| Formula | Symmetry | Case | Functional | Remark | Result | expt. |
|---|---|---|---|---|---|---|
| trigonal Ga₃SiCN₃ | #156 | neutral nitrogen vacancy (V_N) | DFT (r2SCAN) | - | vacancy-induced change in total magnetic moment 1 Bohr magnetons | - |
| monoclinic CaTeO₃ | #4 | - | r2SCAN+rVV10 | - | ΔHf -2.18 eV atom⁻¹ | CaTeO3 (phase not stated): formation enthalpy -1123 kJ/mol, or -2.328 eV/atom |
| trigonal Pb₂GeTeSe₂ | #156 | - | r2SCAN+rVV10 | - | ΔHf -0.43 eV atom⁻¹ | - |
| half-Heusler BiPtDy | - | fluorine interstitial (Fᵢ) | DFT (r2SCAN) | 4f moments left out | binding energy of an extra fluorine atom to the host lattice 3.48 eV; relaxation volume of one F interstitial 4.0 Å³; Δμ_tot of the cell upon incorporation of a single F atom 0.00 Bohr magnetons | - |